r²SCAN predicts that Fe<sub>3</sub>Co<sub>4</sub>Al [P4/mmm, no. 123] has a mean on site force constant (Fe) of 198 N/m, a mean on site force constant (Co) of 194 N/m and a mean on site force constant (Al) of 172 N/m. r²SCAN predicts that YbAgO<sub>2</sub> [R-3m, no. 166] has a mean on site force constant (Ag) of 129 N/m, a mean on site force constant (Yb) of 233 N/m and a mean on site force constant (O) of 179 N/m. r²SCAN+rVV10 gives Sn<sub>3</sub>O<sub>4</sub> [P2<sub>1</sub>/c, no. 14] a mean on site force constant (Sn) of 271 N/m and a mean on site force constant (O) of 208 N/m. r²SCAN gives Y<sub>3</sub>Pd [Pnma, no. 62] a mean on site force constant (Y) of 73 N/m and a mean on site force constant (Pd) of 64 N/m. r²SCAN predicts that Sr<sub>2</sub>AlRuO<sub>6</sub> [Fm-3m, no. 225] has a mean on site force constant (Sr) of 110 N/m, a mean on site force constant (Al) of 247 N/m, a mean on site force constant (Ru) of 611 N/m and a mean on site force constant (O) of 200 N/m. r²SCAN+rVV10 predicts that C2H6O2 [P212121] has a mean on site force constant (C) of 817 N/m, a mean on site force constant (H) of 235 N/m and a mean on site force constant (O) of 489 N/m. r²SCAN predicts that K<sub>2</sub>Ta<sub>4</sub>O<sub>11</sub> [R-3c, no. 167] has a mean on site force constant (K) of 65 N/m, a mean on site force constant (Ta) of 474 N/m and a mean on site force constant (O) of 236 N/m. r²SCAN gives LaGaIrO6 [P-31c] a mean on site force constant (La) of 124 N/m, a mean on site force constant (Ga) of 250 N/m, a mean on site force constant (Ir) of 756 N/m and a mean on site force constant (O) of 208 N/m.